Compound, Space group, Case, Method, Average nearest-neighbor distance ⟨dNN⟩ [Å], Height difference between the highest and lowest nuclei in the film [Å], Shortest interatomic distance [Å]
Co2Ir2Ru (10-10), P-3m1, 6.9 Å thick film, PBEsol, 2.448, 5.857, 2.275